Within PBE, the neutral C vacancy (V_C) (site 3 of 3) in Ti8C5 (No. 166) (supercell size: 26 atoms) is found to have a N(E) within ~0.4 eV of EF of 0.598 states/eV per atom.

In the lab, MgO (Fm-3m) shows an ionisation energy of 6.7 eV (MIES). The (110) surface of periclase (MgO) (6.0 Å thin film) was studied in PBEsol, where its ionization potential equals 4.76 eV.